DFT-r2SCAN predicts that a Li interstitial (Li_i) in wolframite-type O4ScTa (P2/c) has a change in cell volume induced by one extra lithium atom of 5.3 Å^3 and a net cell magnetic moment change ΔM for one added Li atom of 0.99 μ_B.
r2SCAN+rVV10 gives a (20-1) slab of monoclinic K2Pb2Se3 (C2/c) a surface energy per unit area of 0.27 J m⁻².
DFT-r2SCAN predicts that cubic NiO3Sr (Pm-3m) has a mass density of 5.89 g/cm³, a decomposition energy ΔEd (compound minus competing phases) of 211 meV per atom, a cohesive energy per atom of 4.74 eV/atom and a N(EF) of 0.84 per eV per atom.
DFT-r2SCAN gives orthorhombic Ga3Ge2Mn5 (Cmcm) an E_form of -0.12 eV/atom.